Formula	Space group	Method	Remark	Formation energy [eV/atom]
AgZrZn2	P4/mmm	DFT (LDA)	doubtful: it includes the strain energy of another functional's geometry	-0.18